Relaxed structures from a DFT study of interstitial H in amorphous Ga-Zn oxide (Ga:Zn = 2:1)

They can include metastable forms and reference structures, such as a clean host or a free molecule. Learned potentials proposed many of the starting structures, and made any amorphous part.

A periodic cell (Ga48HO96Zn24, charge -1), relaxed in r2SCAN:
169
Lattice="12.7739 0 0 0 12.7739 0 0 0 12.7739" pbc="T T T"
Ga 0.902 4.557 0.098
O 7.048 4.973 0.325
O 2.594 11.577 0.426
Ga 4.407 11.796 0.495
Ga 3.592 5.514 0.573
Zn 3.774 2.506 0.731
Ga 4.17 8.569 0.685
O 10.762 7.82 1.015
Ga 9.295 11.077 0.995
O 9.659 0.118 1.054
O 12.566 0.751 1.103
O 12.764 9.924 1.13
Ga 1.865 9.983 1.059
Ga 11.496 6.139 1.251
Ga 7.066 8.956 1.275
Zn 1.581 0.173 1.393
O 7.864 2.375 1.397
O 2.063 4.948 1.518
O 7.603 10.674 1.464
Ga 6.543 3.748 1.701
Zn 8.356 5.821 1.664
O 12.6 3.876 1.794
O 10.092 5.045 1.846
O 2.911 1.372 1.865
Ga 11.106 0.652 2.145
O 8.185 7.707 2.059
O 5.516 8.428 2.075
O 5.095 12.193 2.123
O 2.977 8.91 2.241
O 5.079 2.9 2.355
O 4.327 5.857 2.408
O 10.207 10.137 2.453
O 12.606 6.48 2.644
Ga 9.8 8.343 2.553
O 1.274 11.413 2.74
Ga 11.071 3.756 2.808
Ga 12.283 10.618 2.824
O 10.292 2.086 2.992
O 7.07 5.075 2.952
Zn 4.361 1.077 3.107
Ga 8.432 1.727 3.052
Ga 0.992 4.736 3.084
Zn 3.031 7.135 3.216
Ga 6.446 11.866 3.316
Zn 5.987 6.821 3.397
O 11.379 12.148 3.426
Zn 4.061 4.232 3.497
O 8.137 12.698 3.463
Zn 4.561 9.463 3.618
O 2.256 3.54 3.893
Zn 9.591 11.494 3.979
O 10.241 7.406 4.088
O 12.567 9.233 4.087
O 6.244 10.281 4.136
O 1.726 6.159 4.197
Ga 12.135 7.356 4.166
O 11.992 4.268 4.338
Ga 2.121 11.894 4.271
O 5.544 0.324 4.546
O 7.661 2.503 4.479
O 4.449 7.606 4.623
O 2.793 0.765 4.749
O 3.412 10.659 4.713
Zn 7.2 4.345 4.769
O 7.3 7.529 4.851
O 5.21 4.435 5.129
Ga 1.968 2.433 5.283
Ga 8.907 6.893 5.403
Zn 7.379 9.416 5.35
O 9.115 10.333 5.378
Zn 7.097 0.999 5.548
O 0.757 11.589 5.51
O 0.255 1.835 5.789
O 8.715 5.091 5.773
Ga 0.23 9.815 5.805
Ga 1.263 5.939 5.933
O 12.543 7.073 5.942
Ga 11.964 3.486 6.028
Zn 4.292 0.433 6.122
O 10.202 2.669 6.222
Ga 4.331 7.183 6.374
O 10.923 12.516 6.416
Ga 12.717 0.161 6.465
Ga 4.957 3.32 6.526
O 0.985 4.235 6.474
Ga 3.318 10.286 6.486
O 3.237 2.652 6.667
O 1.755 9.298 6.668
O 8.255 0.073 6.786
Ga 10.175 10.843 6.78
O 5.726 1.626 6.929
O 9.46 7.803 6.923
O 11.616 9.735 6.932
O 2.64 6.623 6.979
Ga 9.738 1.118 7.095
Ga 9.382 4.133 7.265
O 4.195 8.887 7.279
O 3.483 11.89 7.354
O 11.246 4.551 7.523
Zn 11.392 7.776 7.46
O 6.917 9.683 7.458
O 5.66 6.877 7.717
O 6.077 3.953 7.832
Zn 2.21 3.643 8.008
Ga 1.991 8.081 8.072
Ga 8.513 8.851 8.097
Zn 7.501 11.648 8.171
O 0.591 12.626 8.188
O 8.507 2.502 8.325
Ga 5.676 8.654 8.417
O 9.239 10.547 8.38
O 8.456 5.262 8.545
Ga 6.633 2.124 8.558
Ga 6.609 5.52 8.551
O 10.713 1.121 8.703
O 0.242 8.137 8.69
Ga 2.294 12.066 8.798
O 0.732 2.835 8.91
Ga 12.195 4.076 9.066
O 6.632 0.235 9.287
O 10.696 7.168 9.347
O 3.264 4.545 9.357
O 7.799 7.828 9.432
Ga 11.979 0.042 9.475
O 2.048 10.371 9.489
O 2.777 7.536 9.635
O 0.407 5.569 9.73
O 2.898 0.655 9.848
Ga 9.091 6.507 9.786
Zn 0.161 9.876 9.763
O 11.515 11.108 9.843
Ga 9.597 2.118 9.892
O 5.152 9.26 10.04
O 5.611 2.487 10.057
O 10.825 3.524 10.147
Ga 2.27 5.838 10.17
Ga 12.316 7.132 10.181
Zn 4.739 0.815 10.266
Zn 1.493 1.894 10.41
O 6.322 5.349 10.441
Zn 9.724 11.038 10.532
Zn 4.615 3.997 10.613
Zn 3.172 9.194 10.657
O 7.698 10.908 10.715
O 9.314 0.474 10.922
O 12.714 0.752 10.96
Ga 7.396 12.773 11.104
O 8.339 2.785 11.256
O 12.47 8.562 11.302
Ga 6.415 9.738 11.303
Ga 7.668 4.435 11.425
O 9.108 5.619 11.402
Zn 10.59 4.332 11.899
O 2.179 5.616 11.944
Zn 6.242 6.65 11.988
O 0.943 2.902 12.064
O 4.716 0.637 12.307
O 7.112 8.339 12.281
O 10.146 10.295 12.347
H 5.686 0.79 12.432
Ga 12.261 1.799 12.395
O 12.082 5.535 12.393
O 4.381 3.981 12.547
O 2.612 8.958 12.457
O 4.493 6.965 12.597
Ga 8.934 1.559 12.683
Ga 11.535 9.151 12.734
O 5.129 10.183 12.653
O 10.598 2.519 12.756

A periodic cell (Ga48HO96Zn24, charge -1), relaxed in HSE06:
169
Lattice="12.7739 0 0 0 12.7739 0 0 0 12.7739" pbc="T T T"
Ga 0.849 4.491 0.112
O 7.069 4.946 0.298
O 2.609 11.546 0.429
Ga 4.417 11.755 0.529
Ga 3.576 5.551 0.577
Ga 4.184 8.556 0.698
Ga 9.311 11.057 0.949
O 10.806 7.812 1.017
Ga 1.871 9.964 1.043
O 9.648 0.089 1.051
O 12.534 0.765 1.095
Zn 3.374 2.878 1.062
O 0.004 9.927 1.122
Ga 11.5 6.12 1.287
Ga 7.074 8.934 1.262
Zn 1.544 0.147 1.36
O 7.635 10.636 1.426
O 7.759 2.417 1.46
O 2.161 4.569 1.489
Ga 6.406 3.785 1.661
Zn 8.335 5.78 1.68
O 2.964 1.253 1.779
O 12.579 3.883 1.821
O 10.091 5.065 1.932
O 8.207 7.685 2.025
Ga 11.067 0.648 2.126
O 5.535 8.414 2.092
O 5.157 12.242 2.105
O 2.993 8.937 2.247
O 4.212 5.912 2.398
O 10.219 10.128 2.425
O 4.981 2.984 2.45
Ga 9.805 8.342 2.52
O 12.664 6.473 2.64
Ga 12.289 10.629 2.813
O 1.268 11.431 2.751
Ga 11.06 3.752 2.852
O 6.97 5.106 2.927
O 10.257 2.094 2.972
Zn 4.384 1.109 3.075
Ga 8.398 1.767 3.086
Ga 1.009 4.651 3.106
Zn 2.999 7.208 3.261
Zn 5.986 6.872 3.401
Ga 6.44 11.908 3.355
O 11.369 12.146 3.406
O 8.127 12.73 3.471
Zn 4.038 4.344 3.61
Zn 4.569 9.486 3.627
O 2.268 3.478 3.923
Zn 9.579 11.494 3.941
O 10.253 7.419 4.062
Ga 12.136 7.369 4.137
O 12.589 9.235 4.069
O 6.24 10.311 4.138
O 1.789 6.066 4.183
O 12.036 4.239 4.348
Ga 2.118 11.913 4.278
O 7.639 2.536 4.515
O 5.545 0.354 4.564
O 4.447 7.624 4.643
Zn 7.179 4.381 4.747
O 3.403 10.671 4.727
O 2.796 0.768 4.784
O 7.315 7.558 4.835
O 5.201 4.504 5.209
Ga 1.977 2.424 5.348
Ga 8.915 6.91 5.379
Zn 7.371 9.441 5.355
O 9.099 10.364 5.368
O 0.758 11.595 5.513
Zn 7.093 1.029 5.587
O 8.717 5.114 5.744
O 0.262 1.832 5.824
Ga 0.241 9.824 5.787
Ga 1.268 5.92 5.913
O 12.56 7.056 5.897
Ga 11.977 3.472 6.048
Zn 4.297 0.433 6.135
O 10.196 2.695 6.149
Ga 4.335 7.184 6.388
O 10.931 12.499 6.412
Ga 12.72 0.156 6.486
O 0.998 4.233 6.497
Ga 3.308 10.289 6.496
Ga 4.973 3.332 6.566
O 3.253 2.685 6.71
O 1.751 9.298 6.666
O 8.282 0.111 6.802
Ga 10.169 10.837 6.767
O 9.454 7.821 6.894
O 11.602 9.721 6.872
O 5.731 1.638 6.973
O 2.638 6.623 6.962
Ga 9.782 1.147 7.051
Ga 9.382 4.136 7.231
O 4.174 8.884 7.298
Zn 11.39 7.784 7.418
O 3.498 11.883 7.37
O 11.249 4.513 7.538
O 6.903 9.682 7.462
O 5.653 6.892 7.731
O 6.083 3.966 7.867
Zn 2.248 3.688 8.062
Ga 1.997 8.067 8.064
Ga 8.492 8.839 8.075
Zn 7.56 11.711 8.21
O 0.613 12.628 8.189
O 8.533 2.531 8.285
Ga 5.664 8.673 8.426
O 9.223 10.527 8.363
O 10.899 1.302 8.549
O 8.461 5.279 8.512
Ga 6.662 2.163 8.594
Ga 6.618 5.542 8.558
O 0.241 8.137 8.649
Ga 2.297 12.063 8.806
O 0.781 2.87 8.949
Ga 12.21 4.062 9.082
O 10.688 7.184 9.311
Ga 11.932 0.058 9.423
O 6.667 0.275 9.352
O 7.804 7.814 9.413
O 3.247 4.569 9.476
O 2.067 10.369 9.492
O 2.74 7.53 9.653
Zn 0.186 9.884 9.744
O 11.536 11.097 9.724
Ga 9.659 2.11 9.819
O 0.392 5.58 9.774
Ga 9.099 6.502 9.767
O 2.894 0.636 9.871
O 5.601 2.495 10.074
Ga 12.306 7.16 10.126
O 5.159 9.278 10.053
Zn 4.749 0.804 10.214
O 10.866 3.502 10.174
Ga 2.237 5.858 10.26
O 9.412 0.327 10.439
Zn 1.452 1.843 10.424
O 6.338 5.347 10.438
Zn 9.762 11.026 10.469
Zn 4.624 3.988 10.699
Zn 3.171 9.186 10.666
O 7.673 10.952 10.815
O 12.652 0.717 10.941
Ga 7.622 0.068 11.056
O 8.359 2.773 11.162
O 12.473 8.56 11.276
Ga 6.401 9.757 11.338
Ga 7.689 4.416 11.385
O 9.116 5.607 11.373
Zn 10.559 4.283 11.912
Zn 6.256 6.638 11.981
O 5.02 0.248 12.089
O 0.857 2.858 12.064
O 2.104 5.668 12.052
O 7.11 8.332 12.267
O 10.185 10.293 12.305
Ga 12.156 1.752 12.362
O 12.044 5.469 12.447
H 5.76 0.726 12.485
O 2.615 8.923 12.469
O 4.399 4.005 12.639
O 4.505 6.969 12.59
Ga 8.716 1.547 12.75
O 10.48 2.442 12.734
Ga 11.557 9.143 12.721
O 5.126 10.12 12.715
